## H-saturated Si(001)-(2×1) surface, reaction Ga(CH3)3(g) + H* → Ga(CH3)2* + CH4(g) (exchange with a surface group; the two bonds swap partners) at a surface Ge atom next to Ge, simulation box cross-sectional area: 2.36 nm2
r2SCAN+rVV10 results
remark: not checked against measurements
reactant Ead (negative for exothermic adsorption): -0.46 eV
overall reaction energy ΔE (isolated reactants → isolated products): -1.15 eV
relative energy of the adsorbed product state before desorption (separated reactants = 0): -1.35 eV
energy required to desorb the gaseous product: 0.20 eV

## sp²-hybridized amorphous BN, reaction B-N + H2S → B-SH + H-N of one molecule with one B-N bond, with the unreacted molecule adjacent to a single typical 1.46 Å bond, target B 3-fold coordinated by N, leaving N 3-fold by B at 121° and 129° to the bond
r2SCAN+rVV10 results
remark: the glass is a bond-switching model
B–N distance (attacked atom to leaving atom): 1.46 Å
distance from the molecule-derived S to the attacked B site: 4.35 Å
distance of the transferred hydrogen atom from the molecule's sulfur atom: 1.34 Å
separation between the departing nitrogen and the hydrogen being transferred: 4.68 Å

## a 3-atom Co cluster on α-cristobalite SiO2(101) with 2.4 OSiMe3 and 2.4 OH per nm², lowest form found, unreacted with the surface
r2SCAN+rVV10 results
remark: this method missed its lab check; may include a change of the surface itself; an atom lies within the surface; rests on an intact structure that is metastable against reacting with the surface; the flat form isn't level; the reference is hcp Co, though this method puts fcc lower
energy per metal atom referenced to the bulk phase of the metal: 2.86 eV

## gaseous Zn(dmp)2, name: bis(3-dimethylaminopropyl)zinc
binary-encounter-Bethe (BEB) theory on Hartree-Fock orbitals with an ωB97M-V threshold results
remark: not checked against measurements
total ionization cross section at an incident electron energy of 8 eV: 0.114 Å²
total ionization cross section at an incident electron energy of 10 eV: 0.798 Å²
total ionization cross section at an incident electron energy of 12 eV: 1.75 Å²
total ionization cross section at an incident electron energy of 15 eV: 4.55 Å²
total ionization cross section at an incident electron energy of 20 eV: 11.3 Å²
total ionization cross section at an incident electron energy of 30 eV: 21.9 Å²

## the aqueous cleavage of the Hf-O bond of Hf(OH)3-OHf(OH)3 (a cluster model of HfO2) by HF, 2 further explicit waters, etchant at 1 mol/L, a path on which the metal first binds the new group
LC-ωPBE-D3(BJ)/SMD//B3LYP-D4 results
remark: this method missed its lab check; includes the metal's uptake of water; the metal may hold too few waters; forms with a further bridge, which can be much lower, were left out
Gibbs free energy of the reactant complex relative to the separated reactants at 25 °C: -54.0 kJ/mol
ΔG‡(TS1) vs. separated reactants (Hf–F formation + H transfer, 25 °C): -36.2 kJ/mol
intermediate free energy referenced to the free reactants (bond not yet broken, entering group other than water bonded to the metal, 25 °C): -121.4 kJ/mol
Gibbs free energy of TS2 (Hf–O bond cleavage) relative to the separated reactants at 25 °C: -69.9 kJ/mol
ΔG of the product complex vs. separated reactants (25 °C): -72.6 kJ/mol

## amorphous 3:1:1 indium-gallium-zinc oxide, O atom (neighbours Ga at 1.84 Å (which has 4 O), Ga at 1.85 Å (3 O), Zn at 1.94 Å (4 O); 5.02 Å from the defect) at an O vacancy holding one H (charge 0; as H on metal; the missing O was bonded to 2 In and 2 Zn; nearest metals Zn at 1.8 Å, In at 2.1 Å, Zn at 2.5 Å, In at 2.5 Å and Zn at 3.7 Å)
LAK on r2SCAN geometries results
remark: not checked against measurements; a learned potential made the glass; it may ionize in a larger cell; this form is never the stable one in HSE06
oxygen-17 isotropic hyperfine coupling (HFC): -93.0 MHz
smallest-magnitude principal value of the ¹⁷O hyperfine tensor: -85.0 MHz
intermediate-magnitude principal value of the ¹⁷O hyperfine tensor: -85.0 MHz
¹⁷O hyperfine coupling Azz (largest-magnitude principal value): -110 MHz

## hydroxylated α-phase Al₂O₃(0001) at 15.3 bridging OH per nm², reaction O-Al(OMe)2* + H2O → O-Al(OH)(OMe)* + MeOH (co-reactant's ligand exchange; following O-H* + Al(OMe)3 → O-Al(OMe)2* + MeOH; the grafted Al is bonded to one O and two OH of the surface), simulation box cross-sectional area: 1.37 nm2
transition-state theory on r2SCAN+rVV10 results
remark: this method missed its lab check on barriers; the products lie above the transition state
decadic logarithm of the rate of passage over the barrier (s⁻¹ per empty site) starting from gas at 1 Torr and 400 °C: 4.7
base-10 logarithm of the forward reaction rate constant (s⁻¹) from the adsorbed complex at 100 °C: 8.8
base-10 logarithm of the forward reaction rate constant (s⁻¹) from the adsorbed complex at 200 °C: 9.7
base-10 logarithm of the forward reaction rate constant (s⁻¹) from the adsorbed complex at 300 °C: 10.2
base-10 logarithm of the forward reaction rate constant (s⁻¹) from the adsorbed complex at 400 °C: 10.6

## amorphous In-Ga mixed oxide with a molar In-to-Ga ratio of 1:5, O atom (bonded to 3 Ga; 3.04 Å from the defect) at an O vacancy holding one H (charge +1; as H on metal; the missing O was bonded to 3 Ga; nearest metals Ga at 1.9 Å, Ga at 2.1 Å, Ga at 2.4 Å, Ga at 3.4 Å and Ga at 3.6 Å)
LAK on r2SCAN geometries results
remark: such values missed their lab check; a learned potential made the glass; includes a lasting rearrangement of the glass
NQCC C_Q for ¹⁷O: 6.58 MHz

## 4H-silicon carbide, interstitial O atom complexed with substitutional Be on the Si site, 4H polytype, charge -1, spin 1/2, on the quasi-cubic site of Si, about Cs symmetry, nucleus: C with 4 Si at 1.85 to 1.90 Å, 2.82 Å from the atom with the most spin, mean of 2 alike
PBEsol on HSE06 geometries results
¹³C Fermi contact term a: 10.3 MHz
axial component b of the carbon-13 hyperfine tensor (A∥ = a + 2b): 2.66 MHz
N↑ − N↓ in the atom's Voronoi cell: 0.023 electrons

## amorphous In-Ga-Zn oxide (In:Ga:Zn = 10:1:1), In atom (bonded to 4 O; to 5 O without the defect; 2.43 Å from the defect) at an O vacancy (charge 0; the missing O was bonded to 4 In; nearest metals In at 1.8 Å, In at 2.0 Å, In at 2.4 Å, In at 2.7 Å and In at 3.9 Å)
HSE06 on r2SCAN geometries results
remark: such values missed their lab check, which had only other elements; a learned potential made the glass
quadrupole coupling constant C_Q of ¹¹⁵In: -273 MHz

## gaseous AsH(OiPr)2, name: diisopropoxyarsine
ωB97X-D3(BJ) results
Hirshfeld partial charge on arsenic: 0.33 e
Hirshfeld charge of the lone H atom attached to the central As atom: -0.03 e
Hirshfeld charge on each isopropoxo ligand: -0.15 e

## MeSH adsorbed on bare monoclinic ZrO2(-111), intact molecule, surface coverage 0.75 nm^-2
HSE06-D3//r2SCAN+rVV10 results
remark: not checked against measurements; at best metastable, as a reacted form is lower in r2SCAN+rVV10
ΔE_ads (negative means binding): -1.12 eV

## tungsten (Im-3m, no. 229), germanium atoms randomly occupying tungsten lattice sites, concentration of 3.0 per 100 host sites, no thermal vibrations, isotropic average
LDA + Kubo-Greenwood on PBEsol geometries results
remark: spin-orbit coupling, which is left out, would probably raise it
electrical resistivity in the T → 0 limit: 24.2 micro-ohm cm
concentration-normalised residual resistivity of the defects: 8.1 μΩ cm per % of sites

## the reaction Al(N(CH3)2)(acac)* → Al(N(CH3)2)* + acac* on Al/Cu-terminated η2-CuAl(001) (axes b < c < a), acac: acetylacetonate
r2SCAN+rVV10//rev-vdW-DF2 results
remark: this method puts whole depositions too far uphill
reaction energy for separately adsorbed reactants and products: 0.95 eV

## InGaZnO₄ (amorphous, quench rate = 270 K/ps), O atom (of a hydroxyl; neighbours Ga at 2.06 Å (which has 5 O), Zn at 2.14 Å (5 O), In at 2.17 Å (6 O); H at 0.964 Å; 0.96 Å from the defect) at interstitial H (charge +1; as a hydroxyl; nearest metals Ga at 2.3 Å, In at 2.5 Å, Ga at 2.5 Å, Zn at 2.6 Å and Ga at 2.7 Å), convolved with a 1 eV broadening function, energies calibrated on the observed peak of ZnO
r2SCAN with a full core hole results
remark: not checked against measurements; a learned potential made the glass
peak absorption cross section at the oxygen K edge (1st peak out of 3): 1.61 Mb
O K-edge absorption cross section at the 2nd of 3 peaks: 0.79 Mb
σ_peak (O K-edge XAS, peak 3 of 3): 0.63 Mb

## reaction Ni(CH2CHCH2)(Cp)* → Ni(Cp)* + CH2CHCH2* on Ni-terminated δ-Ni2Si(100) (axes b < a < c)
harmonic transition-state theory on optB88-vdW//rev-vdW-DF2 results
remark: the same calculation in rev-vdW-DF2 missed its lab check on barriers; an adsorbate's ring lies on the surface, and has nearly left its metal; the saddle is mainly another motion than the bond's breaking
log₁₀ of the forward rate constant kf (s⁻¹) at 200 °C: 11.4
log₁₀ of the forward rate constant kf (s⁻¹) at 300 °C: 11.7
log₁₀ of the forward rate constant kf (s⁻¹) at 400 °C: 11.9